First-principles data

Formula & System & Method & Remark & Base-10 logarithm of the per-site forward rate constant in s⁻¹ at 200 °C and unit coverages & Base-10 logarithm of the per-site forward rate constant in s⁻¹ at 300 °C and unit coverages & Base-10 logarithm of the per-site forward rate constant in s⁻¹ at 400 °C and unit coverages \\
\hline
reaction Mo(CH2CHCH2)Cp(CO)2* + O* → MoCp(CO)2* + CH2CH(CH2)O* on Mo(321) precovered with 10.8 O per nm² & 1.67 nm² surface supercell & harmonic transition-state theory on r2SCAN+rVV10//rev-vdW-DF2 & the same calculation in rev-vdW-DF2 missed its lab check on clean surfaces' barriers; an adsorbed state may be short-lived; it may split as it lands; the barrier may be far too high, as the path may not begin at the reactant's lowest pose; the surface itself rearranges; the program warned about an electronic state; the layer rearranges into a higher form than its reference, and a lower one may exist; the path's real top is probably higher; only an estimate, as no saddle converged; may be too fast, as any rise to the separated fragments isn't counted; further bonds break past the saddle & -36.2 & -27.8 & -21.9 \\